Computed values

Within r²SCAN, CaSnTeO6 (#149) is found to have an E_f(V_O) at the surface of 2.54 eV. Within r²SCAN, ScMoO4 (Pbcn) is found to have an E_f(V_O) at the surface of 4.49 eV. Within r2SCAN+U, perovskite ScVO3 is found to have an E_f(V_O) at the surface of 4.72 eV. tetragonal gadolinium molybdate was studied in r2SCAN+U, where its E_f(V_O) at the surface equals 3.63 eV.